When Zn on the In site (ZnIn) in bixbyite In2O3 (Ia-3, cubic) (indium site of C2 point symmetry, charge q = -1, scattering from mobile carriers omitted, [defect] = 1 × 10²⁶ m⁻³, temperature 300 K, relaxation-time approx.) is calculated with PBEsol (partly with r2SCAN force constants) + T-matrix and Boltzmann transport (remark: the same calculation in r2SCAN missed its lab check on dopants that give free carriers; the defect's scattering is probably a little low), the ν at 50% cumulative κL is 1.5 THz and the phonon MFP at 50% thermal conductivity accumulation is 130 nm.

When cyclo[CCCH2CH2CHCHCH2CH2] adsorbed on Ru(0001) is calculated with optB88-vdW//rev-vdW-DF2 (remark: the same calculation in rev-vdW-DF2 missed its lab check), the formation energy relative to CH4(g) and H2(g) is 6.27 eV.

We ran ωB97M-V/C-PCM//B3LYP-D4 with no outer waters and a literature proton hydration energy on the formation of neutral [TeO(OH)2(H2O)] plus H2O and H⁺ from the [Te(OH)3(H2O)2]⁺ cation in water (remark: the same calculation in ωB97M-V/SMD missed its lab check) and found that its −log₁₀ Ka (T = 25 °C) is -1.7.

When the gas-phase ion-pair formation e⁻ + InMe(dmp) → In(dmp)⁺ + CH3⁻ + e⁻ (dmp: 3-dimethylaminopropyl) is calculated with PBE0-D3(BJ)//ωB97X-D3(BJ) (remark: not checked against measurements), the thermochemical threshold at 0 K is 7.52 eV.

When wurtzite AlN with Ca on 16.7% of the cation sites and Zr on 16.7% of the cation sites ((0001) film at +1% biaxial strain, one quasi-random Al32Ca8Zr8N48 cell) is calculated with r2SCAN+rVV10 (remark: not checked against measurements), the a-axis length is 3.339 Å and the c-axis lattice parameter is 5.092 Å.

We ran PBE0-D3(BJ)/SMD//B3LYP-D4 with no outer waters on the aqueous conversion of [YF5(H2O)]²⁻ (octahedral, singlet) to [YF5]²⁻ (trigonal bipyramidal, singlet) (mass-balanced with liquid-phase water) (remark: not checked against measurements) and found that its standard free energy change ΔG° at 25 °C is -1.4 kJ mol⁻¹.

When Mo growth on Mo(110) by thermal ALD, half-cycle A: MoCl5, half-cycle B: B2H6 (doses: 10 Pa for 2 s then 100 Pa for 10 s, with 5 s purges) is calculated with a mean-field microkinetic model on optB88-vdW//rev-vdW-DF2 (worse than guessing on published processes) (remark: this model missed its lab check; no growth of Mo; that may be false, as this functional puts deposition too far uphill), the net number of Mo atoms deposited per unit area per cycle at 100 °C is 0.00 atoms/nm² and the net number of Mo atoms deposited per unit area per cycle at 200 °C is 0.00 atoms/nm².

We ran HISS on a C interstitial (C_i) in α-Al2O3 (net spin moment: 0 μB for charge +4, 1 μB for charge +3, metastable defect configuration for charge +4) (remark: the same atoms are lower as another defect; an unsure charge correction; such values missed their lab check) and found that its full width at half maximum of the emission band at 0 K for electron capture at charge +4 is 0.90 eV.

When P on the O site (PO) in alpha-quartz O2Si (C1-symmetric defect with net charge -1) is calculated with HSE06 at r2SCAN's lattice, the average distance between the defect P atom and 2 neighboring Si atoms is 2.092 Å.

We ran r2SCAN+rVV10 on AlMeCl2 adsorbed on bare Rh(111) (coverage 1.01 per nm², intact) and found that its q_ads (Bader, net) is 0.47 e and its work function change upon adsorption is 0.17 eV.

When the Σ75 (7-51)[11-2] symmetric tilt grain boundary in fluorite CoSi2 is calculated with RPBE (remark: not checked against measurements; may include another fault beside the boundary; a lower structure may exist; may depend on the cell's size), the GBE (grain boundary energy) is 1.003 J/m^2.

When an O atom (bonded to 3 Al at 1.77 to 1.88 Å; 2.3 Å from the defect's centre; 3.7 Å into the amorphous Al2O3 from the interface) at interstitial H (charge -1; 2.2 Å into the amorphous Al2O3 from the interface) in a stack of amorphous Al2O3 on amorphous SiO2 is calculated with HSE06 ΔSCF (remark: atoms' shifts narrowly missed their lab check; one small model of the interface; includes a wider rearrangement of the stack), the O 1s CLS vs. mean BE inside defect-free a-Al2O3 is -0.30 eV.

When interstitial H near the interface of HfO2/SiO2 on Si(001) (1.6 Å into the amorphous SiO2 from interface 1, the upper (001) face of Si against SiO2, bonded to 1 Si at charge +1, bonded to 1 Si at charge -1) is calculated with TASK (remark: one site in one model; shallow levels aren't counted; probably a metastable form), the stable charge state at the Si VBM is 1 e and the stable charge q with the Fermi energy at the bottom of the Si conduction band is -1 e.

We ran PBE0-D3(BJ)/SMD//B3LYP-D4 with no outer waters and a literature proton hydration energy on the aqueous equilibrium [SnCl(OH)5]²⁻ + Cl⁻ + H⁺ ⇌ [SnCl2(OH)4]²⁻ + H2O (remark: not checked against measurements, and ωB97M-V/SMD's mean absolute error on binding constants is 8.1 log units) and found that its logarithm of the equilibrium constant (log_10 K) at 25 °C is 15.6.

We ran r2SCAN+rVV10 on N_S in free-standing monolayer 2H-WS2 under 2% biaxial tensile strain (remark: a lower bound, as the guest's own compounds aren't counted; not checked against measurements) and found that its E_form of the neutral defect, W-rich, N reference: N2 gas is 0.54 eV and its E_form of the neutral defect, S-rich, N reference: N2 gas is 1.80 eV.

We ran transition-state theory on optB88-vdW//r2SCAN+rVV10 on (benzene)(1,3-cyclohexadiene)ruthenium adsorbed on a full inhibitor layer of acetylacetone (enol) (bound by Hacac → C5H7O2* + ½ H2; 3.4 per nm²), less one molecule per cell, on bare TiN(100) slab (A = 1.78 nm², P = 10 Pa) (remark: not checked against measurements; its electronic state is in doubt; with estimated vibrations) and found that its log10 of the equilibrium fractional coverage of the molecular (non-dissociated) precursor state at 250 °C, ignoring its reactions is -7.6.